Simulation summary

Calculations on the band of the Si-H stretch of SiH bonded to three Si (2 modes per cell) at the reacting site before the step SiH2Cl2(g) → SiHCl2* + H* (at two bonded surface atoms (bare Si and bare Si)) on H/Si(110) (H-capped everywhere but the reacting site) (slab model with a cell area of 1.3 nm²) with r²SCAN+rVV10 (remark: not checked against measurements; this method's intensities are noisy on Si and Ge, and weak ones by twofold or more) yield an infrared intensity per cell for polarization perpendicular to the surface of 21 km/mol.
With rev-vdW-DF2, we obtain for the band of the rock of CH3 bonded to N (mixed with the symmetric N-C stretch of CH3 bonded to N; Si-N stretch of N bonded to two C and Si; the 5th highest in wavenumber of 6 such; one mode per cell) at the reacting site after the step O-H* + SiMe2(NMe2)2 → O-SiMe(NMe2)2* + CH4 on a-SiO2 surface at a coverage of 4.1 OH/nm² (slab model with a cell area of 1.5 nm²) (remark: not checked against measurements; one small patch, and a learned potential made the glass; the product may have lower forms) an infrared intensity per cell for polarization perpendicular to the surface of 9.5 km/mol.
With r²SCAN+rVV10, we obtain for the band of the symmetric N-H stretch of weakly hydrogen-bonded NH2 bonded to Hf and Si (one mode per cell) at the reacting site before the step N-HfCl3* + NH3 → N-HfCl2(NH2)* + HCl (earlier: HfCl4 binds at N-H and loses Cl as HCl) on β-Si3N4(0001) surface terminated with 6.0 NH2 and 6.0 NH per nm² (slab model with a cell area of 1.5 nm²) (remark: not checked against measurements) an infrared intensity per cell for polarization perpendicular to the surface of 0.0 km/mol.